Simulation summary

Compound & Case & Theory & Remark & Difference in gas-referenced transition-state energy between the covered and clean surfaces (covered − clean) [eV] \\
\hline
reaction SiH3Cl* → SiH3* + Cl* on Ni-terminated δ-Ni2Si(100) (axes b < a < c) precovered with 13.4 Si per nm² & supercell area of 1.05 nm² & optB88-vdW//rev-vdW-DF2 & the same calculation in rev-vdW-DF2 missed its lab check on clean surfaces' barriers; it binds differently on the clean surface & 1.22 \\
reaction CO2* → CO* + O* on Si-terminated NiSi2(111) precovered with 7.8 CO per nm² & supercell area of 1.15 nm² & RPBE//rev-vdW-DF2 & the layer has a lower arrangement that the search missed; the barrier may be too high, as the path starts above the reactants' lowest state; the surface itself rearranges; the layer rearranges into a higher form than its reference, and a lower one may exist; the layer is metastable & 1.74 \\
Rh(CH2CHCH2)(CO)2(ad) → Rh(CH2CHCH2)(CO)(ad) + CO(ad) on RhSi(011) (MnP prototype, axis lengths b < a < c, Si-terminated) with Si precoverage 12.6 nm⁻² & supercell area of 1.58 nm² & optB88-vdW//rev-vdW-DF2 & the same calculation in rev-vdW-DF2 missed its lab check on clean surfaces' barriers; the barrier may be too high, as the path starts above the reactants' lowest state; the search may have missed a lower arrangement of the layer; the clean surface's value is doubtful & 1.23 \\
the reaction SiH3N(CH3)2* → SiH2N(CH3)2* + H* on Ni/Si-terminated NiSi(111) precovered with 8.6 CO per nm² & 1.16 nm² cell & optB88-vdW//rev-vdW-DF2 & the same calculation in rev-vdW-DF2 missed its lab check on clean surfaces' barriers; the barrier may be too high, as the path starts above the reactants' lowest state; the surface itself rearranges; the layer rearranges into a higher form than its reference, and a lower one may exist; it binds differently on the clean surface; the clean surface's value is doubtful & 1.48 \\
*HCOOH → *CHOH + *O on PF3*-precovered Rh(111), 3.0 PF3* nm⁻² & supercell area of 1.01 nm² & rev-vdW-DF2 & this method missed its lab check on clean surfaces' barriers; the barrier may be too high, as the path starts above the reactants' lowest state; the clean surface's value is doubtful & -0.07 \\
AlH(CH3)2* → Al(CH3)2* + H* on Al/Rh-terminated RhAl(110) with 7.9 preadsorbed CH3 per nm² & supercell area of 1.01 nm² & optB88-vdW//rev-vdW-DF2 & the same calculation in rev-vdW-DF2 missed its lab check on clean surfaces' barriers; the surface itself rearranges; the layer rearranges into a higher form than its reference, and a lower one may exist; it binds differently on the clean surface; the clean surface's value is doubtful & 1.97 \\
the reaction Si2Cl6* → SiCl2SiCl3* + Cl* on Si-terminated NbSi2(10-12) precovered with 13.7 Si per nm² & 1.53 nm² cell & rev-vdW-DF2 & this method missed its lab check on clean surfaces' barriers; the layer has a lower arrangement that the search missed; it binds differently on the clean surface & -0.15 \\
elementary step RuH2(PF3)4* → RuH2(PF3)3* + PF3* over the Al termination of RuAl(100) covered by an additional 14.9 Al atoms per nm² & supercell area of 1.61 nm² & r2SCAN+rVV10//rev-vdW-DF2 & the same calculation in rev-vdW-DF2 missed its lab check on clean surfaces' barriers; the layer is metastable; the clean surface's value is doubtful & 0.35 \\
AlCl3* → AlCl2* + Cl* on Al/Ni-terminated NiAl(110) with 8.5 preadsorbed CO per nm² & supercell area of 0.94 nm² & r2SCAN+rVV10//rev-vdW-DF2 & the same calculation in rev-vdW-DF2 missed its lab check on clean surfaces' barriers; the barrier may be too high, as the path starts above the reactants' lowest state; the saddle has no imaginary mode on a rigid slab; it binds differently on the clean surface & 1.26 \\
Si3H8(ads) → SiH3SiHSiH3(ads) + H(ads) over Cp-precovered (1.9 per nm²) Co/Si-terminated CoSi(100) & supercell area of 1.56 nm² & rev-vdW-DF2 & this method missed its lab check on clean surfaces' barriers; the clean surface's cell may differ in width; the clean surface's value is doubtful & 0.38 \\
dissociation of adsorbed SiH3N(CH3)2 into adsorbed SiH2N(CH3)2 and adsorbed H on the Si-terminated (011) surface of PtSi (b < a < c setting) precovered with 6.3 Cl per nm² & supercell area of 1.58 nm² & rev-vdW-DF2 & this method missed its lab check on clean surfaces' barriers; it binds differently on the clean surface & 1.54 \\
the reaction HCOOH* → COOH* + H* on Ir(211) precovered with 1.6 (EtCp) per nm² & 1.82 nm² cell & optB88-vdW//rev-vdW-DF2 & the same calculation in rev-vdW-DF2 missed its lab check on clean surfaces' barriers; the clean surface's cell may differ in width; the clean surface's value is doubtful & 0.22 \\
Si2Cl6* dissociation into SiCl2SiCl3* and Cl* on Si-terminated Mo3Si(110) with 5.9 preadsorbed Br atoms per nm² & supercell area of 1.35 nm² & RPBE//rev-vdW-DF2 & DFT didn't follow the whole path; it binds differently on the clean surface; the clean surface's value is doubtful & 1.57 \\
reaction Mo(PhMe)2* → Mo(cyclo[C(CH2)CHCHCHCHCH])(PhMe)* + H* on Mo(110) precovered with 9.1 O per nm² & supercell area of 1.75 nm² & optB88-vdW//rev-vdW-DF2 & the same calculation in rev-vdW-DF2 missed its lab check on clean surfaces' barriers; the barrier may be too high, as the path starts above the reactants' lowest state; the layer rearranges into a higher form than its reference, and a lower one may exist; it binds differently on the clean surface; the clean surface's cell may differ in width & 1.11 \\
N2O* → NO* + N* on Ru(0001) with 1.3 2,4-dimethylpentadienyl ligands per nm² preadsorbed & 1.59 nm² cell, dmpd: 2,4-dimethylpentadienyl & r2SCAN+rVV10//rev-vdW-DF2 & the same calculation in rev-vdW-DF2 missed its lab check on clean surfaces' barriers; the clean surface's value is doubtful; the clean surface's cell may differ in width & -0.09 \\
the reaction Ti(CH3)Cl3* → Ti(CH2)Cl3* + H* on Si-terminated C54-TiSi2(111) precovered with 8.8 Si per nm² & 1.36 nm² cell & RPBE//rev-vdW-DF2 & the clean surface was searched harder than the layer; only an estimate, as no saddle converged & 0.14 \\
reaction AlH(CH3)2* → AlH(CH3)* + CH3* on Al/Ir-terminated IrAl(110) precovered with 2.9 PF3 per nm² & supercell area of 1.02 nm² & optB88-vdW//rev-vdW-DF2 & the same calculation in rev-vdW-DF2 missed its lab check on clean surfaces' barriers; the layer rearranges into a higher form than its reference, and a lower one may exist; the clean surface was searched harder than the layer & 0.19 \\
reaction Si3H8* → SiH3SiHSiH3* + H* on Si-terminated tetragonal MoSi2(112) precovered with 3.6 (Cp) per nm² & supercell area of 1.65 nm² & r2SCAN+rVV10//rev-vdW-DF2 & the same calculation in rev-vdW-DF2 missed its lab check on clean surfaces' barriers; the barrier may be too high, as the path starts above the reactants' lowest state; the layer rearranges into a higher form than its reference, and a lower one may exist; the search may have missed a lower arrangement of the layer; the clean surface's cell may differ in width & 1.09 \\
reaction Cu(dmap)2* → Cu(CH3N(CH3)CH2CH(CH2)O)(dmap)* + H* on Al-terminated θ-CuAl2(001) precovered with 15.9 Al per nm² & 1.83 nm² cell, dmap: 1-dimethylamino-2-propoxide & rev-vdW-DF2 & this method missed its lab check on clean surfaces' barriers; the surface itself rearranges; the clean surface was searched harder than the layer; only an estimate, as no saddle converged; it binds differently on the clean surface & 0.77 \\
the reaction TaBr* → Ta* + Br* on Al-terminated Al3Ta(110) precovered with 2.9 I per nm² & 1.4 nm² cell & optB88-vdW//rev-vdW-DF2 & the same calculation in rev-vdW-DF2 missed its lab check on clean surfaces' barriers & -1.01 \\
surface reaction SiH3N(CH3)2_ad → SiH2N(CH3)2_ad + H_ad on Si-terminated WSi2(112) (tetragonal phase) in the presence of 6.4 coadsorbed Br per nm² & supercell area of 1.24 nm² & optB88-vdW//rev-vdW-DF2 & the same calculation in rev-vdW-DF2 missed its lab check on clean surfaces' barriers; the layer has a lower arrangement that the search missed; the surface itself rearranges; the layer rearranges into a higher form than its reference, and a lower one may exist; DFT didn't follow the whole path; it binds differently on the clean surface & 1.54 \\
CoCl2* decomposition to CoCl* + Cl* over Al/Co-terminated CoAl(110) with 17.6 atoms/nm² of predeposited cobalt & supercell area of 0.91 nm² & rev-vdW-DF2 & this method missed its lab check on clean surfaces' barriers; the barrier may be too high, as the path starts above the reactants' lowest state; the clean surface's value is doubtful & -0.60 \\
dissociation of adsorbed IrF6 into adsorbed IrF5 and adsorbed F on the Si-terminated (011) surface of IrSi (b < a < c setting) precovered with 19.1 Ir per nm² & supercell area of 1.57 nm² & r2SCAN+rVV10//rev-vdW-DF2 & the same calculation in rev-vdW-DF2 missed its lab check on clean surfaces' barriers; the surface itself rearranges; it binds differently on the clean surface; the clean surface's value is doubtful & 1.96 \\